Computed values

rev-vdW-DF2//r²SCAN+rVV10 gives the reaction 1/2 H2(g) → H(surface) on H-saturated Ge(110) (one H bonded to each top Ge atom) after 8.8 H per nm² has been adsorbed (1.36 nm² slab cell) (remark: r2SCAN+rVV10 missed its lab check on metals; a rebuilt layer, which a real surface needn't reach) a mean energy of reaction for building up this coverage from zero of 0.22 eV.